According to r2SCAN, a Ga atom (bonded to 4 O; 2.96 Å from the defect) at interstitial H (charge -1; as a hydroxyl; nearest metals Zn at 2.6 Å, Ga at 2.6 Å, Zn at 2.7 Å, Zn at 2.8 Å and Ga at 2.9 Å) in amorphous gallium zinc oxide with an atomic Ga:Zn ratio of 1:1 (remark: not checked against measurements; a learned potential made the glass; metals trap two of the electrons; without the cell's charged background, about 0.2 eV higher per unit of positive charge; with the core hole its sign may differ) has a Ga 1s binding energy shift in the initial-state approximation, relative to the Ga mean in the pristine film of -0.39 eV and a ΔEB(Ga 1s, initial state) with respect to the same site in the defect-free cell of 0.01 eV.
At the r2SCAN on HSE06 geometries level, Ba on Hf's site next to W on Hf's site in monoclinic HfO2 (P21/c) (charge -1, spin 1/2, about C1 symmetry, nucleus: Hf with 7 O at 2.06 to 2.19 Å, 3.24 Å from the atom with the most spin) (remark: hardly checked against measurements for such a metal; the isotropic part lacks core polarization) shows an isotropic hyperfine coupling constant of ¹⁷⁷Hf of 35.8 MHz and a ¹⁷⁷Hf anisotropic hyperfine parameter b (A∥ = a + 2b) of 1.16 MHz.
According to DD-r2SCAN, W on In's site next to interstitial F in InGaZnO4 (P2/m) (with its cations ordered, on the In site with 6 O neighbours at a mean 2.19 Å, net spin 0 μB at charge +2 and 1 μB at charge +1, in a metastable form at charge +1) (remark: from an extrapolated curve; such barriers missed their lab check, and real ones can be far lower) has a classical activation energy for electron capture at charge +2, from the CC diagram of 0.00 eV.
According to LDA, Sr-site co-substituted SrZrO₃ perovskite (1 La + 1 Li, 8-f.u. cell) (cell relaxed to zero stress, most favorable configuration found, in space group Pm, pseudocubic coordinate system with a ≤ b ≤ c) (remark: not checked against measurements; the cell is polar, so this may be a frozen ferroelectric's response; includes local shifts around the defects) has an ionic polarisation (point-charge model, formal valences) of 13.4 μC cm⁻².
At the DD-r2SCAN + one-dimensional multiphonon theory with HSE06 coupling level, Al_{C} in 4H-SiC (C site with quasi-cubic stacking, spin magnetic moments of 1 μB in the +2 charge state and 2 μB in the +1 charge state, with the +1 state in a metastable atomic configuration) (remark: the same atoms are lower as another defect; the spin is unsure; other routes probably dominate; such values missed their lab check badly, and real capture can be far faster) shows a direct MPE electron capture cross section at room temperature (initial charge +2) of 6.2e-21 cm².
According to DD-r2SCAN, a vanadium-on-Y substitution in C-type Y₂O₃ (6-coordinate Y site, mean Y–O bond length 2.28 Å, spin-only moments 0 μB (charge +2) and 1 μB (charge +1)) (remark: the host also self-traps holes; such values missed their lab check) has a 0 K emission peak width (FWHM) for capture of a VBM hole by the +1 charge state of 0.49 eV.
According to binary-encounter-Bethe (BEB) theory on G0W0 levels//ωB97X-D3(BJ), gaseous SiMeBr2 (name: dibromo(methyl)silicon) (remark: not checked against measurements) has an electron-impact ionisation rate coefficient for Maxwellian electrons at kT = 2 eV of 5.5e-16 m³/s, an electron-impact ionisation rate coefficient for Maxwellian electrons at kT = 3 eV of 4.2e-15 m³/s, an electron-impact ionisation rate coefficient for Maxwellian electrons at kT = 5 eV of 2.5e-14 m³/s and an electron-impact ionisation rate coefficient for Maxwellian electrons at kT = 10 eV of 1.2e-13 m³/s.
According to LAK on r2SCAN geometries, a Zn atom (bonded to 4 O at 1.93 to 2.05 Å) in amorphous In-Ga-Zn-O (In:Ga:Zn = 3:1:1) (defect-free, melt-quenched sample 7) (remark: such values missed their lab check; a learned potential made the glass) has a C_Q(⁶⁷Zn) of -20.0 MHz.
At the HSE06 ΔSCF on r2SCAN+rVV10 geometries level, a surface Ga atom (bonded to 3 N, and to O of the adsorbate; level with the adsorbate-free surface's top heavy atom; one of 2 alike) beside reacted RuO4 (split into O3Ru (on Ga and N) and O (on Ga)) on pristine GaN (101̄0) facet (adsorbed at a surface density of 1.01 × 10¹⁴ per cm²) (remark: its lab check passed, but had no case like this; its calibration, in a metal, may not carry over; other products may be lower) shows a BE(Ga 2p3/2) relative to E_vac of the surface prior to adsorption (single-line experimental calibration) of 1121.80 eV.
At the PBE0-D4//rev-vdW-DF2 level, solid Bi(C8H18PS2)3 (C8H18PS2 has SMILES CC(C)CP(=S)([S-])CC(C)C) (molecular solid crystallizing in P21/c, primitive cell containing 4 formula units) (remark: the same calculation in rev-vdW-DF2 missed its lab check on differences between like compounds) shows an electronic energy change on sublimation (no vibrational terms) of 174.1 kJ mol⁻¹, a latent heat of sublimation at 298 K, estimated by subtracting 2RT from the static energy of 169.2 kJ mol⁻¹ and a D4 dispersion correction to the static sublimation energy of 197.6 kJ mol⁻¹.
According to HSE06-D3(BJ)//r2SCAN+rVV10, the reaction Ge-O-H* + TiCl4 → Ge-O-TiCl3* + HCl (next cycle's ligand exchange; following O-H* + GeCl4 → O-GeCl3* + HCl and then O-GeCl3* + H2O → O-GeCl2(OH)* + HCl and then O-GeCl2(OH)* + H2O → O-GeCl(OH)2* + HCl and then O-GeCl(OH)2* + H2O → O-Ge(OH)3* + HCl; the grafted Ge is bonded to one O of the surface) on (101) face of α-cristobalite (SiO₂) bearing 4.9 single silanols (≡Si–OH) per square nanometre (1.63 nm² surface cell) has a calculated pre-reaction bandgap of the thin slab with surface states included of 7.56 eV, a highest occupied level of the slab relative to the vacuum level before the reaction of -8.99 eV, a slab ε_LUMO referenced to the vacuum level (before reaction) of -1.43 eV, a calculated band gap of the thin slab at the transition state (surface states included) of 4.50 eV, a calculated gap between the highest occupied and lowest unoccupied levels of the reacted thin slab (surface states included, any gaseous product removed) of 5.22 eV and a vacuum-aligned highest occupied eigenvalue of the slab in the final state without any gas-phase product of -9.16 eV.
According to harmonic transition-state theory on optB88-vdW//rev-vdW-DF2, the reaction cyclo[CH(CH2CH3)CH2CH2CH2CH2]* → cyclo[C(CH2CH3)CH2CH2CH2CH2]* + H* on Al/Ru-terminated RuAl(110) (remark: the same calculation in rev-vdW-DF2 missed its lab check on barriers) has a log10(kf/s⁻¹) at 200 °C of 2.5, a log10(kf/s⁻¹) at 300 °C of 4.3, a log10(kf/s⁻¹) at 400 °C of 5.6, a log10 of the reverse rate constant in s⁻¹ at 300 °C, per site at unit coverages of 7.2 and a log₁₀ of the surface reaction probability per collision from the gas phase at 300 °C of -3.5.
At the HISS level, H_i defect in amorphous In-Si-Zn oxide, cation ratio In:Si:Zn = 3:1:2 (remark: a learned potential made the glass; not checked against measurements) shows a standard deviation among sites of the lowest single-hop oxygen-to-oxygen proton hopping barrier, charge state +1 of 0.28 eV.
At the harmonic transition-state theory on RPBE//rev-vdW-DF2 level, the reaction HCOOH* → CHOH* + O* on Ir(211) precovered with 1.8 CH2CHCH2 per nm² (1.09 nm² cell) shows a log10(kf/s⁻¹) at 200 °C of 4.0, a log10(kf/s⁻¹) at 300 °C of 5.5, a log10(kf/s⁻¹) at 400 °C of 6.5 and a log10 of the reverse rate constant in s⁻¹ at 300 °C, per site at unit coverages of 0.5.
At the ωB97M-V//ωB97X-D3(BJ) level, the gas-phase dissociative electron attachment e⁻ + S(OiPr)2 → S(OiPr) + OiPr⁻ (remark: not checked against measurements) shows a minimum energy thermochemically required for the reaction at 0 K of 1.05 eV.
At the r2SCAN+rVV10//rev-vdW-DF2 level, cyclo[C(CH₃)CH₂CH₂CHCH]* on D0₂₃-ZrAl₃(110), Al termination (remark: the same calculation in rev-vdW-DF2 missed its lab check) shows a ΔE_form (ref. CH₄(g) and H₂(g)) of 5.42 eV.
According to HSE06 + one-dimensional multiphonon theory, V_{As}–Hᵢ in GaAs (net magnetization 1 μB (q = +1), 0 μB (q = 0)) (remark: one charge is never the lowest (negative U); one vibration describes it poorly; from an extrapolated curve; such values missed their lab check badly, and real capture can be far faster) has a direct nonradiative multiphonon hole capture cross section at room temperature, initial charge state 0 of 5.9e-16 cm², a direct nonradiative multiphonon hole capture cross section at T = 150 K, initial charge state 0 of 3.1e-17 cm², a direct nonradiative multiphonon hole capture cross section at T = 450 K, initial charge state 0 of 1.4e-15 cm², a Cp (300 K, direct multiphonon capture, defect charge q = 0 before capture) of 9.1e-09 cm³/s and an Ea(σp) near 300 K, q = 0 before capture of 0.07 eV.
According to transition-state theory on PBEsol with r2SCAN+rVV10's prefactor, a lone V ad-atom on Ta(110) (remark: the same calculation in r2SCAN+rVV10 missed its lab check on barriers) has a single-path hopping rate in the most favourable direction at 25 °C of 920000 s⁻¹, a single-path hopping rate in the most favourable direction at 100 °C of 1.8e+07 s⁻¹, a single-path hopping rate in the most favourable direction at 250 °C of 5e+08 s⁻¹ and a single-path hopping rate in the most favourable direction at 400 °C of 3.2e+09 s⁻¹.
According to HSE06, Ge_{Si}–O_{N} in beta-Si₃N₄ (most stable configuration of each charge state) (remark: not checked against measurements) has a relaxation volume at charge -1, Fermi level at the top of the valence band of 4.2 Å^3, an Ω_rel for q = -1 with EF at the conduction-band minimum of 2.0 Å^3, a gradient of formation energy against tensile biaxial strain, (001) plane, charge -1, p-type limit (EF at VBM) of -179 meV/%, a rate of change of the formation energy with uniaxial-stress tensile strain along [100], q = -1, Fermi energy at the valence band edge, lowest value over orientations of -129 meV/% and a formation energy change per unit tensile strain under [100] uniaxial stress, highest value over orientations, q = -1, EF at the valence band maximum of 42 meV/%.
At the optB88-vdW//rev-vdW-DF2 level, the reaction CH3CH2I* → C2H5* + I* on Rh(111) precovered with 3.0 PF3 per nm² (1.01 nm² cell) (remark: not checked against measurements) shows a reaction energy with each species adsorbed separately of -1.18 eV.
At the HSE06 (relaxed in HSE06) level, the F_O defect in a-In-Ga-Zn-O with a cation ratio of In:Ga:Zn = 5:1:3 (original O-site coordination: 1 Zn + 3 In at 2.06, 2.09, 2.12 and 2.46 Å, respectively) (remark: a learned potential made the glass; not checked against measurements; one site in one model) shows a Fermi level, counted upwards from the conduction band minimum, at which the ion takes two electrons and parts into a neutral O vacancy and a distant ion (charge +1) of 0.94 eV.
At the r2SCAN-D4/SMD//B3LYP-D4 with no outer waters and a literature proton hydration energy level, the dissociation of aqueous [Pt(C₂H₇NO)(H₂O)₂]²⁺ into [Pt(C₂H₆NO)(H₂O)₂]⁺ and H⁺ (ligand, in any protonation state: ethanolamine) (remark: the same calculation in ωB97M-V/SMD missed its lab check; the method's mean absolute error on like measurements is 4.0 log units) shows an ionisation constant pKa at 25 °C of -2.0.
At the BEEF-vdW on rev-vdW-DF2 geometries level, an ordered monolayer of the thiol C10H5F17S (R-SH → RS* + H*, R = 1H,1H,2H,2H-perfluorodecyl, H* on a surface anion) on bare monoclinic ZrO2(001) (remark: this kind of calculation missed its lab check; at one density or more, includes a rearrangement of the surface) shows a packing density with the lowest energy per molecule among 1.86, 2.48 and 3.73 of 2.48 molecules/nm².
At the r2SCAN level, Bi solute atom at the Σ9 (221) symmetric tilt grain boundary about the [11̄0] axis in body-centred cubic Mo (replacing Mo at the most compressed boundary site, coverage of one solute atom per 0.89 nm²) (remark: this method missed its lab check) shows an E_seg vs. substitutional solute in bulk Mo (E_seg < 0: segregation favored) of -0.56 eV.
According to harmonic transition-state theory on optB88-vdW//rev-vdW-DF2, the elementary step cyclo[CH(SiI₃)CHCHCHCH]* → C5H5* + SiI₃* on HfSi(210) (Si termination, cell axes b < c < a) (remark: the same calculation in rev-vdW-DF2 missed its lab check on barriers; it probably has a faster way to split; further bonds break past the saddle) has a log10(kf/s⁻¹) at 200 °C of 9.0, a log10(kf/s⁻¹) at 300 °C of 9.8, a log10(kf/s⁻¹) at 400 °C of 10.4 and a log₁₀ of the surface reaction probability per collision from the gas phase at 300 °C of 0.0.
According to r2SCAN+rVV10, polar o-Hf₀.₂₅Zr₀.₇₅O₂ with 6.25% of the cations replaced by Mg and 3.12% of the O sites left vacant as compensation (zero external stress, one special quasi-random Zr₂₃Hf₇Mg₂O₆₂ cell, domain-wall-free switching with interchange of the spacer and polar layers) (remark: this method missed its lab check; real films switch at far lower fields) has an intrinsic coercive field from max. dE/dP along the path, forward switching of 8.1 MV/cm and an intrinsic Ec from the steepest slope of the path (backward) of 3.9 MV/cm.
At the r2SCAN on r2SCAN+rVV10 geometries level, an F atom (bonded to C; F-C 1.38 Å; one of 4 alike) of intact adsorbed hexafluorobutadiene on bare Al(111) (coverage 0.91 per nm²) (remark: at best metastable, as a reacted form is lower) shows a ground-state Bader charge of F of -0.67 e, a F Bader charge (core-hole state, incl. hole charge) of 0.02 e, a Bader electrons gained by the adsorbate upon core-hole creation (overestimates the charge transfer) of 0.45 and an initial-state F 1s CLS range over like atoms (max − min) of 0.18 eV.
At the ωB97M-V/SMD//B3LYP-D4 level, the fifth transition state in the aqueous cleavage of the Si-N bond of Si(OSiH3)(NH2)2-NHSiH3 (a cluster model of silicon oxynitride) by H2F3⁻ (3 further explicit waters, etchant at 1 mol/L, associative path; at this point: H transfer) shows a Si–N(leaving group) Wiberg bond index of 0.44, a charge of the central Si in Knizia's intrinsic atomic orbital scheme of 1.84 e and an IAO charge on the leaving N of -0.95 e.
At the r2SCAN level, C_{Al}–Zr_{Al} in alpha-Al₂O₃ (most stable configuration of each charge state) (remark: not checked against measurements) shows a relaxation volume at charge +2, Fermi level at the top of the valence band of 13.9 Å^3, an Ω_rel for q = +2 with EF at the conduction-band minimum of 29.8 Å^3, a gradient of formation energy against tensile biaxial strain, (001) plane, charge +2, p-type limit (EF at VBM) of -118 meV/% and a formation energy change per unit tensile strain under [100] uniaxial stress, q = +2, EF at the valence band maximum of -41 meV/%.
At the harmonic transition-state theory on RPBE//rev-vdW-DF2 level, the reaction Mo(C6H6)2* → Mo(C6H6)* + C6H6* on Si-terminated tetragonal MoSi2(112) precovered with 4.8 CH3 per nm² (1.65 nm² cell) (remark: the barrier may be too high, as the path starts above the reactants' lowest state; the layer rearranges into a higher form than its reference, and a lower one may exist; the path may rise further; only an estimate, as no saddle converged; may be too fast, as any rise to the separated fragments isn't counted; the reactant is unbound in this method, so this means little) shows a log10(kf/s⁻¹) at 200 °C of -13.3, a log10(kf/s⁻¹) at 300 °C of -9.0 and a log10(kf/s⁻¹) at 400 °C of -5.9.
According to r2SCAN, an O atom (bonded to 3 In and 1 Zn; 1.61 Å from the defect) at interstitial H (charge -1; as a hydroxyl; nearest metals In at 2.3 Å, In at 2.5 Å, Zn at 2.5 Å, Zn at 2.6 Å and Zn at 2.7 Å) in amorphous In-Ga-Zn-O (In:Ga:Zn = 2:1:3) (remark: such values missed their lab check; a learned potential made the glass; metals trap two of the electrons, and in HSE06 such forms are almost never as stable as charge +1; the sign means little, as η is near 1) has a ¹⁷O quadrupolar coupling constant C_Q of -2.63 MHz and an asymmetry parameter η of the electric field gradient tensor of 0.97.
At the LDA level, N,F-codoped polar orthorhombic Hf₀.₅Zr₀.₅O₂ (Pca2_1) with N on 1.56% and F on 1.56% of the anion sites (σ = 0, Hf₁₆Zr₁₆O₆₂NF SQS (one configuration), homogeneous P reversal through P4_2/nmc) (remark: the same calculation in r2SCAN+rVV10 missed its lab check; real films switch at far lower fields) shows an intrinsic coercive field from max. dE/dP along the path, forward switching of 14.9 MV/cm and an intrinsic Ec from the steepest slope of the path (backward) of 14.3 MV/cm.